Within r2SCAN, Te on O's site in monoclinic HfO2 (P21/c) (on the O site with 4 Hf neighbours at a mean 2.20 Å, net spin 1 μB at charge +5 and 0 μB at charge +4, in a metastable form at charge +4) (remark: it has rearranged away from the named sites; one charge is never the lowest (negative U); an unsure charge correction; the host also self-traps holes; such energies were too low in their lab check) is found to have a vertical photoionization energy (hole release from charge +5) of 1.39 eV.